Simulation summary

Task: estimate the one-shot HSE06 on r²SCAN+rVV10 orbitals and geometries result for an isolated slab with 6 metal-atom layers built from bulk antipolar Pbca ZrO$_{2}$ in the (100) orientation (reference cell for hkl: 10.1 × 5.3 × 5.1 Å, adsorbate loading per face: 3 H$_{2}$O per 27 Å²) (remark: the same calculation in r2SCAN+rVV10 missed its lab check; the bare film is only metastable).
Answer: adsorption energy per H$_{2}$O relative to the bare film (negative if favorable) -1.148 eV

Q: What does r²SCAN+rVV10 give for an isolated slab with 8 metal-atom layers built from bulk ferroelectric Pca21 HfO$_{2}$ in the (011) orientation (polar axis [001], (1×2) surface cell of 74 Å² with 3 × (F⁻ adsorbed on the P+ surface, F substituted for O on the P− surface)) (remark: not checked against measurements; includes the effect of the field from its faces' net charge; the bare film is only metastable; it may have no barrier to the lower form; only metastable)?
A: The energy change ΔE on adding charges to the faces of the bare film by uptake of HF and loss of H$_{2}$O (per pair, negative when favoured) is -3.530 eV.

Q: What does LDA on r²SCAN+rVV10 geometries give for an isolated slab with 8 metal-atom layers built from bulk ferroelectric Pca21 Hf$_{0.5}$Zr$_{0.5}$O$_{2}$ in the (101) orientation (polar c axis, alternating Hf/Zr planes, 2 × (O → 2 F) per 37 Å² surface cell on each side) (remark: not checked against measurements; includes the effect of the field from its faces' net charge; the bare film is only metastable; it may have no barrier to the lower form; only metastable)?
A: The reaction energy relative to the bare film per O replaced by 2 F, consuming HF and releasing H$_{2}$O (negative if favorable) is -2.649 eV.